Computed values

Q: What does PBEsol give for FrBe₂BO₃F₂ (space group #155) (+1% biaxial strain parallel to (0001))?
A: The mean atomic volume is 14 Å^3/atom.

Task: estimate the MACE-MPA-0 (machine-learned potential) result for Cs2SrCaI2Br4 (space group I4/mmm).
Answer: mean atomic volume 44 Å^3/atom